First-principles data

When EuGe2-type BaSi2 (r2SCAN structure) is calculated with LAK + Boltzmann transport with a constant relaxation time (remark: the same calculation in r2SCAN missed its lab check on Hall coefficients for a constant mean free path), the 295 K ordinary Hall coeff. (low field, B along a, − for electrons, + for holes) is -7.36 ×10⁻¹⁰ m³/C, the R_H (ordinary, B → 0, B ∥ c, T = 295 K, negative if electron-like) is -9.59 ×10⁻¹⁰ m³/C and the ordinary Hall coefficient R_0 in the weak-field limit at 295 K, averaged over directions (negative for electron-like carriers) is -8.10 ×10⁻¹⁰ m³/C. When A15 V3Sb (r2SCAN structure) is calculated with LAK + Boltzmann transport with a constant mean free path (remark: the same calculation in r2SCAN missed its lab check), the ordinary Hall effect (OHE) coefficient at 295 K (weak field, negative for electrons) is 9.67 ×10⁻¹⁰ m³/C. When Ta3AlC2 MAX phase (r2SCAN structure) is calculated with r2SCAN + SOC + Boltzmann transport with a constant relaxation time (remark: the same calculation in r2SCAN missed its lab check on Hall coefficients for a constant mean free path), the 295 K ordinary Hall coeff. (low field, B along a, − for electrons, + for holes) is 27.4 ×10⁻¹⁰ m³/C, the R_H (ordinary, B → 0, B ∥ c, T = 295 K, negative if electron-like) is -126 ×10⁻¹⁰ m³/C and the ordinary Hall coefficient R_0 in the weak-field limit at 295 K, averaged over directions (negative for electron-like carriers) is -23.8 ×10⁻¹⁰ m³/C. We ran LAK + Boltzmann transport with a constant relaxation time on La4C5Cl2 (No. 12) (r2SCAN structure, axes b < c < a) (remark: the same calculation in r2SCAN missed its lab check on Hall coefficients for a constant mean free path) and found that its ordinary Hall coefficient R_0 in the weak-field limit at 295 K, averaged over directions (negative for electron-like carriers) is -8.28 ×10⁻¹⁰ m³/C. When LiZnGe (No. 187) (r2SCAN structure) is calculated with r2SCAN + SOC + Boltzmann transport with a constant mean free path (remark: the same calculation in r2SCAN missed its lab check; so anisotropic that a polycrystal's value can lie far from the mean), the 295 K ordinary Hall coeff. (low field, B along a, − for electrons, + for holes) is 10.7 ×10⁻¹⁰ m³/C, the R_H (ordinary, B → 0, B ∥ c, T = 295 K, negative if electron-like) is 4.98 ×10⁻¹⁰ m³/C and the ordinary Hall coefficient R_0 in the weak-field limit at 295 K, averaged over directions (negative for electron-like carriers) is 8.79 ×10⁻¹⁰ m³/C. When LaZnSn (No. 194) (r2SCAN structure) is calculated with r2SCAN + SOC + Boltzmann transport with a constant mean free path (remark: the same calculation in r2SCAN missed its lab check; the mean Hall coefficient's sign depends on the scattering that is assumed), the 295 K ordinary Hall coeff. (low field, B along a, − for electrons, + for holes) is -32.9 ×10⁻¹⁰ m³/C, the R_H (ordinary, B → 0, B ∥ c, T = 295 K, negative if electron-like) is -11.1 ×10⁻¹⁰ m³/C and the ordinary Hall coefficient R_0 in the weak-field limit at 295 K, averaged over directions (negative for electron-like carriers) is -25.6 ×10⁻¹⁰ m³/C. When LiPdAl2 (Fm-3m) (r2SCAN structure) is calculated with PBEsol + Boltzmann transport with a constant relaxation time (remark: the same calculation in r2SCAN missed its lab check on Hall coefficients for a constant mean free path), the ordinary Hall effect (OHE) coefficient at 295 K (weak field, negative for electrons) is 1.63 ×10⁻¹⁰ m³/C. When AlB2-type CaGa2 (r2SCAN structure) is calculated with HSE06 + Boltzmann transport with a constant relaxation time (remark: the same calculation in r2SCAN missed its lab check on Hall coefficients for a constant mean free path; the lattice has imaginary phonons at 295 K in one or more functionals; a component's sign depends on the scattering that is assumed), the 295 K ordinary Hall coeff. (low field, B along a, − for electrons, + for holes) is -1.32 ×10⁻¹⁰ m³/C, the R_H (ordinary, B → 0, B ∥ c, T = 295 K, negative if electron-like) is 12.5 ×10⁻¹⁰ m³/C and the ordinary Hall coefficient R_0 in the weak-field limit at 295 K, averaged over directions (negative for electron-like carriers) is 3.27 ×10⁻¹⁰ m³/C. We ran LAK + Boltzmann transport with a constant relaxation time on D022 NbGa3 (r2SCAN structure) (remark: the same calculation in r2SCAN missed its lab check on Hall coefficients for a constant mean free path) and found that its 295 K ordinary Hall coeff. (low field, B along a, − for electrons, + for holes) is -30.7 ×10⁻¹⁰ m³/C, its R_H (ordinary, B → 0, B ∥ c, T = 295 K, negative if electron-like) is 65.0 ×10⁻¹⁰ m³/C and its ordinary Hall coefficient R_0 in the weak-field limit at 295 K, averaged over directions (negative for electron-like carriers) is 1.20 ×10⁻¹⁰ m³/C. We ran LAK + Boltzmann transport with a constant mean free path on NiAs-type CuSn (r2SCAN structure) (remark: the same calculation in r2SCAN missed its lab check) and found that its 295 K ordinary Hall coeff. (low field, B along a, − for electrons, + for holes) is -0.201 ×10⁻¹⁰ m³/C, its R_H (ordinary, B → 0, B ∥ c, T = 295 K, negative if electron-like) is -0.833 ×10⁻¹⁰ m³/C and its ordinary Hall coefficient R_0 in the weak-field limit at 295 K, averaged over directions (negative for electron-like carriers) is -0.412 ×10⁻¹⁰ m³/C. We ran r2SCAN + SOC + Boltzmann transport with a constant mean free path on KNi2In9 (No. 191) (r2SCAN structure) (remark: the same calculation in r2SCAN missed its lab check; a component's sign depends on the scattering that is assumed) and found that its 295 K ordinary Hall coeff. (low field, B along a, − for electrons, + for holes) is 1.32 ×10⁻¹⁰ m³/C, its R_H (ordinary, B → 0, B ∥ c, T = 295 K, negative if electron-like) is -0.906 ×10⁻¹⁰ m³/C and its ordinary Hall coefficient R_0 in the weak-field limit at 295 K, averaged over directions (negative for electron-like carriers) is 0.577 ×10⁻¹⁰ m³/C. We ran LAK + Boltzmann transport with a constant relaxation time on α-WB (No. 141) (r2SCAN structure) (remark: the same calculation in r2SCAN missed its lab check on Hall coefficients for a constant mean free path) and found that its 295 K ordinary Hall coeff. (low field, B along a, − for electrons, + for holes) is -1.14 ×10⁻¹⁰ m³/C, its R_H (ordinary, B → 0, B ∥ c, T = 295 K, negative if electron-like) is -0.476 ×10⁻¹⁰ m³/C and its ordinary Hall coefficient R_0 in the weak-field limit at 295 K, averaged over directions (negative for electron-like carriers) is -0.920 ×10⁻¹⁰ m³/C. When high-pressure monoclinic NbS3 (r2SCAN structure, axes b < a < c) is calculated with LAK + Boltzmann transport with a constant mean free path (remark: the same calculation in r2SCAN missed its lab check; without dispersion, so weakly bound layers or chains may lie too far apart; a component's sign depends on the scattering that is assumed; so anisotropic that a polycrystal's value can lie far from the mean; numerically unsure, as it hardly conducts in one direction), the ordinary Hall coefficient R_0 in the weak-field limit at 295 K, averaged over directions (negative for electron-like carriers) is -16.3 ×10⁻¹⁰ m³/C. We ran PBEsol + Boltzmann transport with a constant relaxation time on BaPb3 (No. 166) (r2SCAN structure) (remark: the same calculation in r2SCAN missed its lab check on Hall coefficients for a constant mean free path; so anisotropic that a polycrystal's value can lie far from the mean) and found that its 295 K ordinary Hall coeff. (low field, B along a, − for electrons, + for holes) is 4.27 ×10⁻¹⁰ m³/C, its R_H (ordinary, B → 0, B ∥ c, T = 295 K, negative if electron-like) is 0.784 ×10⁻¹⁰ m³/C and its ordinary Hall coefficient R_0 in the weak-field limit at 295 K, averaged over directions (negative for electron-like carriers) is 3.11 ×10⁻¹⁰ m³/C. When Pd5SnSi (P4/mmm) (r2SCAN structure) is calculated with r2SCAN + SOC + Boltzmann transport with a constant mean free path (remark: the same calculation in r2SCAN missed its lab check), the 295 K ordinary Hall coeff. (low field, B along a, − for electrons, + for holes) is 4.04 ×10⁻¹⁰ m³/C, the R_H (ordinary, B → 0, B ∥ c, T = 295 K, negative if electron-like) is 3.88 ×10⁻¹⁰ m³/C and the ordinary Hall coefficient R_0 in the weak-field limit at 295 K, averaged over directions (negative for electron-like carriers) is 3.98 ×10⁻¹⁰ m³/C. When Y6Pt13Ga4 (No. 229) (r2SCAN structure) is calculated with PBEsol + Boltzmann transport with a constant mean free path (remark: the same calculation in r2SCAN missed its lab check; the mean Hall coefficient's sign depends on the scattering that is assumed), the ordinary Hall effect (OHE) coefficient at 295 K (weak field, negative for electrons) is 2.48 ×10⁻¹⁰ m³/C.